Q: What does transition-state theory on PBEsol give for a single Hf adatom at an A step (with a square microfacet) of Ru(0001) (remark: the same calculation in r2SCAN+rVV10 missed its lab check on barriers; the prefactor is assumed, and may be tenfold off)?
A: The exchange rate per path for step descent at 25 °C is 27000 s⁻¹, the exchange rate per path for step descent at 100 °C is 1e+06 s⁻¹, the exchange rate per path for step descent at 250 °C is 6.2e+07 s⁻¹ and the exchange rate per path for step descent at 400 °C is 6.1e+08 s⁻¹.

Q: What does HSE06 give for Zn-site Al near the a-Al2O3/a-InGaZn4O7 interface (1.5 Å into the amorphous InGaZn4O7 from interface 2, at a site bonded to 4 O, Fermi level at the VBM of amorphous InGaZn4O7, against fcc Al and hcp Zn) (remark: one site in one model; a hybrid's energy for a metal is a doubtful reference; not checked against measurements)?
A: The E_form(q = +1) is -5.27 eV.

Q: What does LDA give for a bilayer of α-In2Se3-type Ga2Te3 (fourfold side down) on α-In2Se3-type Ga2Te3 (fourfold side up) sliding from AcBbA BaAcB to AcBbA CbBaC stacking (sites lettered from the bottom, anions in capitals) (remark: not checked against measurements; rough, as the gap is nearly or fully closed; a layer's own planes slip at some shifts, so it may keep its form only by symmetry; the LDA lacks long-range dispersion)?
A: The interlayer binding energy (in AcBbA CbBaC stacking) is 11.20 meV/Å².

Task: estimate the HSE06 result for silicon on the hafnium site complexed with titanium on the hafnium site in monoclinic HfO2 (charge -1, spin 1/2, about C1 symmetry).
Answer: total spin population on the Hf atoms 0.01 electrons, total spin population on the O atoms 0.08 electrons, total spin population on the Si atoms 0.00 electrons and total spin population on the Ti atoms 0.91 electrons

Task: estimate the ωB97M(2) with measured sublimation enthalpies and rev-vdW-DF2's formation energy of the solid result for the reaction 5 Al(CH3CH(CH2)CH3)3(g) + Ni(Me-amd)2(g) → NiAl3(s) + 2 Al(CH3CH(CH2)CH3)2(Me-amd)(g) + 11 CH3C(CH2)CH3(g) + 11/2 H2(g) (Me-amd: N,N'-dimethylacetamidinate) (remark: the same calculation in ωB97M-V missed its lab check).
Answer: change in enthalpy on reaction, ΔH, at 298 K 2.45 eV

Task: estimate the BEEF-vdW on rev-vdW-DF2 geometries result for an ordered monolayer of the phosphonic acid C12H27O3P (R-PO(OH)2 → RPO3H* + ½ H2, R = dodecyl) on uncoated W2N(001) in the tetragonal β-Mo2N structure type (3.64 molecules per nm², 2 per cell) (remark: not checked against measurements; the uncoated surface has a lower, rebuilt form).
Answer: SAM formation energy per molecule vs the unfunctionalized surface and gas-phase precursor (negative if exothermic) -3.64 eV

Q: What does r²SCAN-D4//ωB97X-D3(BJ) give for the gas-phase ion-pair formation e⁻ + WCl5(SMe) → WCl5⁻ + SMe⁺ (rearranged) + e⁻ (remark: not checked against measurements)?
A: The thermochemical threshold at 0 K is 6.49 eV.

Q: What does r²SCAN on r²SCAN+rVV10 geometries give for a Se atom (bonded to 2 H, and to Ti of the surface) of intact adsorbed H2Se on bare TiN (100) substrate (coverage 0.86 per nm²)?
A: The Bader effective charge of selenium in the ground state is 0.12 e, the Bader charge on core-ionised Se, counting the hole's positive charge is 0.02 e and the adsorbate Bader electron gain in the core-hole state (overstates charge transfer) is 0.94.

Task: estimate the PBE0-D3(BJ) on r²SCAN+rVV10 geometries result for the reaction Si-H + HBr → Si-Br + H2 of one molecule with one Si-H bond in non-crystalline SiCN hydrogenated to 21 at.% H (cell formula Si46N32C26H28) (at one 1.49 Å bond picked for a low transition state, with the attacked Si bonded to 1 H and 3 C, and the leaving H to 1 Si) (remark: not checked against measurements; the glass is a bond-switching model; this glass's gap and easiest reactions may be those of defects).
Answer: initial-state energy (molecule next to the bond) referenced to the free gas and the bare glass -0.30 eV

Q: What does rev-vdW-DF2 give for gaseous MgC8H18, the monomer of Mg2(tBu)4 (from the crystal with space group P21/c, 4 formula units per primitive cell)?
A: The μ is 0.00 D.

Q: What does HSE06 give for an O atom (bonded to 1 H at 0.99 Å and 2 Al at 1.77 to 1.99 Å; bonded to the added H; 4.1 Å into the amorphous Al2O3 from the interface) at an O vacancy with added H (charge +3; 3.4 Å into the amorphous Al2O3 from the interface) in a stack of amorphous Al2O3 on amorphous InGaZnO4 (remark: one small model of the interface; includes a wider rearrangement of the stack; atoms move off their sites; the passivant doesn't stay bonded at the defect)?
A: The q_O (IAO, ground state) is -0.80 e.

Task: estimate the PBEsol ΔSCF on r²SCAN+rVV10 geometries result for a C atom (in C4H10Ga; bonded to 2 H, C and Ga; one of 2 alike) of reacted GaEt3 (split into C4H10ClGa (with Cl from the slab, on Cl) and C2H5 (on Ge)) on chlorine-passivated Si0.5Ge0.5(100)-2×1 surface (one Cl on each dimer atom) (coverage 0.82 per nm²) (remark: not checked against measurements; one random arrangement of the alloy; other products may be lower).
Answer: C 1s core-level shift vs. C bonded to 2 H, C and Ga in gas-phase GaEt3 -0.41 eV

Task: estimate the r²SCAN+rVV10//rev-vdW-DF2 result for H loss from Si2H6* to give SiH3SiH2* and H* on the Si-terminated (210) facet of HfSi (axis convention b < c < a) (remark: not checked against measurements; an adsorbate has partly split).
Answer: ΔE_rxn (species adsorbed separately) -0.27 eV

Task: estimate the PBE0-D3(BJ)/SMD//B3LYP-D4 result for Si–Si bond rupture in aqueous medium with F⁻ as the etching species (silicon represented by the cluster SiF3–SiH2F) (3 further explicit waters, etchant at 1 mol/L, associative path) (remark: this method missed its lab check; the change with temperature is unreliable; rough, as its top isn't a saddle).
Answer: log10 of the pseudo-first-order Eyring rate constant per bond in s⁻¹ at 80 °C and 1 mol/L etchant 0.9

Q: What does HSE06 on r²SCAN+rVV10 geometries give for Al0.67Sc0.33N:Ca,Ti (8.33 and 8.33 cat%, respectively), layered hexagonal structure with the layers fixed flat (stress-free, one quasi-random Al24Sc16Ti4Ca4N48 cell) (remark: this method missed its lab check)?
A: The calculated E_gap (counting any defect levels) is 1.8 eV.

Q: What does harmonic transition-state theory on rev-vdW-DF2 give for the bond-breaking step MoO2F2* → MoO2F* + F* on fluorine-precovered molybdenum (110), 10.7 F nm⁻² (1.12 nm² cell) (remark: this method missed its lab check on clean surfaces' barriers; the layer rearranges into a higher form than its reference, and a lower one may exist; the layer has a lower arrangement that the search missed; the saddle has no imaginary mode on a rigid slab; an earlier saddle may be higher; may be too fast, as any rise to the separated fragments isn't counted)?
A: The log10 of the forward rate constant in s⁻¹ at 200 °C is 11.2, the log10 of the forward rate constant in s⁻¹ at 300 °C is 11.4 and the log10 of the forward rate constant in s⁻¹ at 400 °C is 11.5.

Q: What does r2SCAN give for antipolar orthorhombic (Pbca) HfO2 with Ho on 6.25% of the cation sites and compensating vacancies on 1.56% of the O sites (stress-free, one quasi-random Hf30Ho2O63 cell) (remark: not checked against measurements)?
A: The total energy relative to the ferroelectric orthorhombic phase (Pca21) is -12.6 meV per formula unit.

Task: estimate the r²SCAN-D4/SMD//B3LYP-D4 with no outer waters result for the complexation equilibrium [Co(H2O)6]²⁺ + C7H3NO4²⁻ ⇌ [Co(C7H3NO4)(H2O)3] + 3 H2O in water (ligand, in any protonation state: dipicolinate) (remark: the same calculation in ωB97M-V/SMD missed its lab check; the method's mean absolute error on like measurements is 10.1 log units).
Answer: log stability constant (log₁₀ K) at 25 °C 20.6

Task: estimate the RPBE on r²SCAN geometries result for Sc migration by the vacancy mechanism in Ti2AlN [P63/mmc] (on Al's site, paired with a vacancy of Al) (remark: not checked against measurements).
Answer: solute–vacancy binding enthalpy at 0 K (positive when the pair is bound) -0.01 eV

Q: What does DD-PBE0 on HSE06 geometries give for fluorine on the oxygen site complexed with an interstitial hydrogen atom in tetragonal ZrSiO4 [I41/amd, no. 141] (charge +1, spin 1/2, about C1 symmetry, nucleus: O with 1 Si at 1.62 Å and 2 Zr at 2.13 to 2.27 Å, 2.27 Å from the atom with the most spin) (remark: this charge is never the stable one)?
A: The ¹⁷O isotropic hyperfine coupling constant is 1.52 MHz, the ¹⁷O anisotropic hfi parameter (A∥ − a)/2 is -1.31 MHz, the e²qQ/h for ¹⁷O is -2.99 MHz and the Voronoi spin population of the atom is 0.016 electrons.

Task: estimate the HSE06 at r²SCAN's lattice result for Ge on Zr's site next to Si on Zr's site in monoclinic ZrO2 [P21/c] (charge -2, C1 symmetry, local vibrational mode: the highest of 3) (remark: its lab check passed, but had no case like this; the structure may be metastable in r2SCAN).
Answer: vibrational frequency in the harmonic approximation 937 cm^-1

Task: estimate the ωB97X-D3(BJ) result for the product complex of the gas-phase protolysis Ru(C2H5)Cp(CO)2 + CH3CH2OH → Ru(CH3CH2O)(C2H5)(CO)2 + CpH (singlet).
Answer: entropy minus the summed entropies of the isolated reactants, all at 1 bar and 298 K -169.2 J/(mol K) and Hirshfeld fragment charge (first reactant) 0.23 e

Q: What does PBEsol on r²SCAN geometries give for interstitial Sb in NbN [P-6m2] (remark: not checked against measurements; it pushes an atom of N off its site)?
A: The E_sol(Sb) vs. bulk Sb is 13.21 eV.

Q: What does PBEsol give for the band of the wag of NH2 bonded to Al (mixed with the rock of NH2 bonded to Al; the 2nd highest in wavenumber of 4 such; 2 modes per cell) on AlN(0001) with three NH2 and one NH3 per four surface Al atoms (one adsorbate on each) (1.0 nm² cell) (remark: not checked against measurements; the slab has an unscreened polarization field)?
A: The out-of-plane IR intensity per cell is 0.0 km/mol.

Q: What does r²SCAN-D4//ωB97X-D3(BJ) give for the product complex of the gas-phase ligand exchange SiH3N(CH3)2 + In(CH3)3 → SiH2(CH3)(N(CH3)2) + InH(CH3)2 (singlet) (remark: not checked against measurements)?
A: The H_rel (298 K, separated reactants as zero) is -96.3 kJ mol⁻¹.

Q: What does LAK on r²SCAN geometries give for a Ga atom (bonded to 4 O; 3.14 Å from the defect) at interstitial H (charge -1; as H on metal; nearest metals Ga at 1.6 Å, Ga at 2.5 Å, Zn at 2.6 Å, Ga at 2.9 Å and Ga at 3.1 Å) in amorphous oxide of Ga and Zn in the atomic ratio 2:1 (remark: such values missed their lab check; a learned potential made the glass; usually not the lowest form at this charge)?
A: The C_Q(⁷¹Ga) is 11.7 MHz.

Task: estimate the r²SCAN+rVV10 result for wz-AlN:Mg,Si with 16.7% Mg and 16.7% Si as percentages of all cation sites ((0001) film at +2% biaxial strain, one quasi-random Al32Mg8Si8N48 cell, uniform polarization reversal through the layered hexagonal structure).
Answer: volume per cation site (TS) 18.88 Å³, c/a ratio in the transition-state geometry 1.358 and calculated E_gap (at the transition state) 3.5 eV

Q: What does ωB97M-V/SMD//B3LYP-D4 give for the scission of the Si-N bond of SiF3-NHSiF3 (a Si3N4 model cluster) by OH⁻ in aqueous solution (3 further explicit waters, etchant at 1 mol/L, associative path) (remark: this method missed its lab check)?
A: The electronic complexation energy (reactant complex minus separated reactants) is -110.3 kJ mol⁻¹, the electronic energy of TS1 (Si–O bond formation and 2 H transfers) relative to the separated reactants is -65.2 kJ mol⁻¹, the electronic energy of adduct IM1 with respect to the separated reactants is -184.2 kJ mol⁻¹, the second-transition-state electronic energy ΔE measured from the isolated reactants (Si–O bond making) is -147.1 kJ mol⁻¹, the electronic energy of the second intermediate (adduct) relative to the isolated reactants is -151.9 kJ mol⁻¹ and the TS3 ΔEel vs. isolated reactants (Si-N breaking, 2 H transfers) is -103.4 kJ mol⁻¹.

Q: What does r²SCAN+rVV10 give for polar orthorhombic (Pca21) ZrO2 with Ce on 6.25% of the cation sites ((001) film at +2% biaxial strain, one quasi-random Zr30Ce2O64 cell, uniform polarization reversal through the tetragonal structure) (remark: this method missed its lab check; the tetragonal structure is no minimum here, so the path may pass by others; real films switch at far lower fields)?
A: The intrinsic coercive field from the maximum slope of the switching path, forward is 7.7 MV/cm and the homogeneous-switching coercive field from the path's steepest slope, backward is 7.8 MV/cm.

Task: estimate the r²SCAN ΔSCF on r²SCAN+rVV10 geometries result for a C atom (in C4H12NSi; bonded to 3 H and Si; one of 2 alike) of reacted SiMe3(NMe2) (split into C4H12NSi (on Al and O) and CH3 (on Al)) on clean amorphous Al2O3 surface (coverage 0.90 per nm²) (remark: not checked against measurements; one small patch, and a learned potential made the glass; other products may be lower).
Answer: ΔBE(C 1s) vs. C bonded to 3 H and 1 Si in Me3SiNMe2(g) 0.56 eV, initial-state contribution to the C 1s core-level shift relative to C bonded to 3 H and Si in gas-phase SiMe3(NMe2) 1.35 eV and final-state (relaxation) part of the C 1s binding-energy shift vs C bound to 3 H and one Si in gaseous (dimethylamino)trimethylsilane -0.79 eV

Q: What does r2SCAN give for Si at the coincidence interface of Rh(111) with TiN(001) (one solute atom per 1.00 nm², matched at 16:11 surface cells, rotated by 4.3°, TiN strained by 2.4% and -0.8%) (remark: not checked against measurements; an idealized interface, with no sites tried inside the TiN; the host has moments that may be an artifact)?
A: The surface segregation energy E_seg^surf relative to substitution in bulk Rh, solute on the Rh fracture surface (negative if bound) is -0.54 eV.

Q: What does LAK on r²SCAN geometries give for an In atom (bonded to 6 O at 2.05 to 2.37 Å) in amorphous multicomponent oxide with In, Ga and Zn cations in a mole ratio of 2:3:1 (defect-free, quenched sample 6) (remark: such values missed their lab check, which had only other elements; a learned potential made the glass)?
A: The ¹¹⁵In C_Q is -294 MHz.